{"formula": "ordered In₀.₂₅Al₀.₇₅P", "sg": "#215", "case": "aluminum-site lithium (Li(Al)), atomically ordered alloy", "xc": "HSE", "d_min(Li–P), q = +4 [angstrom]": 2.52, "Li displacement from the ideal lattice site, charge state +4 [angstrom]": 2.45, "d_min(Li–P), q = +2 [angstrom]": 2.51, "Li displacement from the ideal lattice site, charge state +2 [angstrom]": 2.52, "d_min(Li–P), q = 0 [angstrom]": 2.45, "Li displacement from the ideal lattice site, charge state 0 [angstrom]": 0.01}